First-principles data

Calculations on the gas-phase ion-pair formation e⁻ + Mo(EtCp)2H2 → Mo(EtCp)H2⁺ (rearranged) + EtCp⁻ + e⁻ with PBE0-D3(BJ)//ωB97X-D3(BJ) (remark: not checked against measurements) yield a thermochemical reaction threshold ΔE(0 K) of 9.63 eV.
Calculations on the gas-phase dissociative ionization e⁻ + ScCl2(NCO) → ScCl(NCO)⁺ + Cl + 2 e⁻ with r2SCAN-D4//ωB97X-D3(BJ) (remark: not checked against measurements) yield a thermochemical reaction threshold ΔE(0 K) of 12.03 eV.
With CCSD(T)//ωB97X-D3(BJ), we obtain for the NH2⁻ + ReO3 fragmentation channel in DEA to gaseous ReO3(NH2) (remark: not checked against measurements; some of this molecule's thresholds have a large triples correction) a thermochemical reaction threshold ΔE(0 K) of 3.22 eV.
With B2GP-PLYP-D3(BJ)//ωB97X-D3(BJ), we obtain for dissociative electron capture by gaseous SiO2 to give SiO⁻ and atomic oxygen (remark: not checked against measurements) a thermochemical reaction threshold ΔE(0 K) of 4.31 eV.
Calculations on the polar dissociation of an isolated CoBr3 molecule to CoBr2⁺ and Br⁻ by electron impact with PBE0-D3(BJ)//ωB97X-D3(BJ) (remark: not checked against measurements; a ground state's spin is unsure) yield a thermochemical reaction threshold ΔE(0 K) of 8.18 eV.
With PBE0-D3(BJ)//ωB97X-D3(BJ), we obtain for the gas-phase dissociative electron attachment e⁻ + RhCp(CO)(SMe2) → Rh(CO)(SMe2)⁻ + Cp (remark: not checked against measurements) a thermochemical reaction threshold ΔE(0 K) of 2.40 eV.
Calculations on dissociative electron capture by gaseous GaH(AsH3) to give Ga(AsH3)⁻ and atomic hydrogen with PBE0-D3(BJ)//ωB97X-D3(BJ) (remark: not checked against measurements) yield a thermochemical reaction threshold ΔE(0 K) of 2.19 eV.
Calculations on the gas-phase dissociative ionization e⁻ + WCl5(C2H4) → WCl5 + C2H4⁺ + 2 e⁻ with PBE0-D3(BJ)//ωB97X-D3(BJ) (remark: not checked against measurements) yield a thermochemical reaction threshold ΔE(0 K) of 10.57 eV.
Calculations on the gas-phase dissociative electron attachment e⁻ + (SiMe2OMe)2O → CH3Si(O)(CH3)OSi(CH3)2OCH3⁻ + CH3 (parent molecule: 1,3-dimethoxytetramethyldisiloxane) with r2SCAN-D4//ωB97X-D3(BJ) (remark: not checked against measurements) yield a thermochemical reaction threshold ΔE(0 K) of 0.37 eV.
With PBE0-D3(BJ)//ωB97X-D3(BJ), we obtain for the reaction Rh(O2CH)2(g) + e⁻ → Rh(O2CH)⁺(g) + O2CH(g) + 2e⁻ (remark: not checked against measurements) a thermochemical reaction threshold ΔE(0 K) of 12.18 eV.
With PBE0-D3(BJ)//ωB97X-D3(BJ), we obtain for the polar dissociation of an isolated BiCl2 molecule to BiCl⁺ and Cl⁻ by electron impact (remark: not checked against measurements) a thermochemical reaction threshold ΔE(0 K) of 7.48 eV.
Calculations on the gas-phase ion-pair formation e⁻ + ZnCl2(py) → ZnCl2⁻ + pyridine⁺ + e⁻ (py: pyridine) with PBE0-D3(BJ)//ωB97X-D3(BJ) (remark: not checked against measurements) yield a thermochemical reaction threshold ΔE(0 K) of 8.91 eV.
With r2SCAN-D4//ωB97X-D3(BJ), we obtain for the gas-phase dissociative ionization e⁻ + InMe(dmae) → InMe + dmae⁺ (rearranged) + 2 e⁻ (dmae: 2-dimethylaminoethoxo) (remark: not checked against measurements) a thermochemical reaction threshold ΔE(0 K) of 7.48 eV.
Calculations on the gas-phase dissociative ionization e⁻ + SiMe2(NHMe) → SiMe2⁺ + NHMe + 2 e⁻ with PBE0-D3(BJ)//ωB97X-D3(BJ) (remark: not checked against measurements) yield a thermochemical reaction threshold ΔE(0 K) of 10.80 eV.
Calculations on the SH⁻ + Ge(SH)2 fragmentation channel in DEA to gaseous Ge(SH)3 with CCSD(T)//ωB97X-D3(BJ) (remark: not checked against measurements) yield a thermochemical reaction threshold ΔE(0 K) of -0.96 eV.
With r2SCAN-D4//ωB97X-D3(BJ), we obtain for the gas-phase ion-pair formation e⁻ + LaCl3(NCMe) → LaCl3⁻ + MeCN⁺ + e⁻ (NCMe: acetonitrile) (remark: not checked against measurements) a thermochemical reaction threshold ΔE(0 K) of 11.31 eV.
With r2SCAN-D4//ωB97X-D3(BJ), we obtain for the gas-phase dissociative ionization e⁻ + BH3(OMe2) → BH2(OMe2)⁺ + H + 2 e⁻ (remark: not checked against measurements) a thermochemical reaction threshold ΔE(0 K) of 9.34 eV.
Calculations on the process CoF2(g) + e⁻ → CoF(g) + F⁺(g) + 2e⁻ with ωB97M-V//ωB97X-D3(BJ) (remark: not checked against measurements; a ground state's spin is unsure; spin-contaminated) yield a thermochemical reaction threshold ΔE(0 K) of 22.68 eV.
With ωB97M-V//ωB97X-D3(BJ), we obtain for the gas-phase ion-pair formation e⁻ + Si2HCl5 → SiCl3⁻ + SiHCl2⁺ + e⁻ (parent molecule: pentachlorodisilane) (remark: not checked against measurements) a thermochemical reaction threshold ΔE(0 K) of 7.98 eV.
With ωB97M-V//ωB97X-D3(BJ), we obtain for the gas-phase dissociative electron attachment e⁻ + Ir(iPr-amd)(CO)2 → Ir(CO)2⁻ + iPr-amd (iPr-amd: N,N'-diisopropylacetamidinato) (remark: not checked against measurements) a thermochemical reaction threshold ΔE(0 K) of 2.74 eV.
With ωB97M-V//ωB97X-D3(BJ), we obtain for the gas-phase dissociative ionization e⁻ + HfCp2(OMe)2 → HfCp2(OMe) + OCH3⁺ (rearranged) + 2 e⁻ (remark: not checked against measurements) a thermochemical reaction threshold ΔE(0 K) of 11.49 eV.
With ωB97M-V//ωB97X-D3(BJ), we obtain for the gas-phase dissociative electron attachment e⁻ + Te(SMe)2 → Te(SMe) + SMe⁻ (remark: not checked against measurements) a thermochemical reaction threshold ΔE(0 K) of 0.30 eV.
Calculations on the gas-phase dissociative ionization e⁻ + InMe(vinyl) → InMe + C2H3⁺ + 2 e⁻ with B2GP-PLYP-D3(BJ)//ωB97X-D3(BJ) (remark: not checked against measurements) yield a thermochemical reaction threshold ΔE(0 K) of 9.99 eV.
Calculations on the ionizing collision of an electron with a free ZrI molecule yielding Zr + I⁺ + 2e with PBE0-D3(BJ)//ωB97X-D3(BJ) (remark: not checked against measurements; includes a large, rough spin-orbit shift; a ground state's spin is unsure; an atom's spin-orbit lowering may be too small) yield a thermochemical reaction threshold ΔE(0 K) of 13.99 eV.
With PBE0-D3(BJ)//ωB97X-D3(BJ), we obtain for the gas-phase dissociative ionization e⁻ + Si(O)Me → SiO⁺ + CH3 + 2 e⁻ (remark: not checked against measurements) a thermochemical reaction threshold ΔE(0 K) of 12.54 eV.
Calculations on the reaction Ge(SiCl3)Cl3(g) + e⁻ → GeCl3⁺(g) + SiCl3(g) + 2e⁻ with r2SCAN-D4//ωB97X-D3(BJ) (remark: not checked against measurements) yield a thermochemical reaction threshold ΔE(0 K) of 11.27 eV.
With ωB97M-V//ωB97X-D3(BJ), we obtain for the gas-phase dissociative ionization e⁻ + Mg(OH)(OEt) → Mg(OEt)⁺ + OH + 2 e⁻ (remark: not checked against measurements) a thermochemical reaction threshold ΔE(0 K) of 11.87 eV.
With B2GP-PLYP-D3(BJ)//ωB97X-D3(BJ), we obtain for dissociative electron attachment to gas-phase NbCl5(PH3) producing NbCl5⁻ and PH3 (remark: not checked against measurements) a thermochemical reaction threshold ΔE(0 K) of -2.37 eV.
Calculations on the gas-phase dissociative electron attachment e⁻ + GeEt → Ge + C2H5⁻ with CCSD(T)//ωB97X-D3(BJ) (remark: not checked against measurements; an atom's spin-orbit lowering may be too small) yield a thermochemical reaction threshold ΔE(0 K) of 2.64 eV.
Calculations on the gas-phase dissociative electron attachment e⁻ + CHF3 → CF3 + H⁻ with r2SCAN-D4//ωB97X-D3(BJ) (remark: not checked against measurements) yield a thermochemical reaction threshold ΔE(0 K) of 3.58 eV.
With ωB97M-V//ωB97X-D3(BJ), we obtain for dissociative electron capture by gaseous RuO2H to give RuO2 + H⁻ (remark: not checked against measurements) a thermochemical reaction threshold ΔE(0 K) of 1.67 eV.
With CCSD(T)//ωB97X-D3(BJ), we obtain for the OH⁻ + NbO fragmentation channel in DEA to gaseous NbO(OH) (remark: not checked against measurements; some of this molecule's thresholds have a large triples correction) a thermochemical reaction threshold ΔE(0 K) of 2.89 eV.